DFT-PBE gives Rb$_2$Na$_2$HgBi$_2$ in No. 166 a calculated least direct gap of 0.34 eV.
DFT-r2SCAN gives La2Al3I12Cl3 in P21 a calculated band gap of 3.08 eV.
r²SCAN+U predicts that RuVO$_5$ in No. 36 has a calculated least direct gap of 0.80 eV.
r²SCAN+D4 gives As$_2$I$_4$·H$_2$O in No. 1 a magnetic moment of 0.00 μB/atom.
DFT-r2SCAN predicts that RbFe$_2$P$_4$ in No. 139 has a density of 4.27 g/cm³, an energy above competing phases of 215 meV/atom, a cohesive energy of 3.65 eV/atom and a states at Fermi level of 0.46 per eV per atom.
r²SCAN+U+rVV10 predicts that KMn2O3(OH) in P21/m has a magnetic moment of 0.00 μB/atom.
DFT-HSE06 predicts that LiCaBi in No. 189 has a calculated least direct gap of 1.19 eV.
r²SCAN+rVV10 predicts that As2O3 in R3m has a density of 3.68 g/cm³, an energy above competing phases of 80 meV/atom and a cohesive energy of 4.15 eV/atom. Experimentally, As2O3 (arsenolite (cubic), Fd-3m) has a density of 3.865 g/cm³ (298 K). Experimentally, As2O3 (phase not stated) has a cohesive energy of 4.16 eV per atom (heats of formation).
DFT-r2SCAN predicts that Pd3Pb2S2 in Cmcm has a density of 9.01 g/cm³, an energy above competing phases of 15 meV/atom, a cohesive energy of 3.89 eV/atom and a states at Fermi level of 0.22 per eV per atom. When Pd3Pb2S2 (laflammeite, monoclinic) is measured, the density is 9.41 g/cm³ (natural mineral, calculated from X-ray cell).
DFT-r2SCAN predicts that Pt$_2$Te$_3$ in No. 166 has a lowest plasma frequency of any direction of 2.45 eV, a highest plasma frequency of any direction of 4.17 eV, a root-mean-square Fermi velocity of 6.94 10⁵ m/s, a resistivity times mean free path of 26.2 10⁻¹⁶ Ω m², a resistivity times mean free path, along the best axis of 20.5 10⁻¹⁶ Ω m² and a resistivity times mean free path, along the worst axis of 58.5 10⁻¹⁶ Ω m².
DFT-r2SCAN predicts that TlSbTe2 in R-3m has a calculated band gap of 0.32 eV.
DFT-PBE predicts that Tl$_2$LaF$_5$ in No. 194 has a density of 6.30 g/cm³, an energy above competing phases of 45 meV/atom and a cohesive energy of 4.64 eV/atom.
r²SCAN+rVV10 predicts that Li$_4$CrReO$_6$ in No. 5 has a formation energy of -2.17 eV/atom.
r²SCAN, from the elastic constants predicts that Na$_2$SrCuF$_7$ in No. 65 has a longitudinal sound speed of a polycrystal of 5.23 km/s, a shear sound speed of a polycrystal of 2.91 km/s and a Debye temperature from the elastic constants of 401 K.
DFT-r2SCAN predicts that RbVF3 in Pm-3m has a density of 4.40 g/cm³ and a cohesive energy of 4.71 eV/atom.
DFT-r2SCAN predicts that fcc barium has a formation energy of 0.03 eV/atom.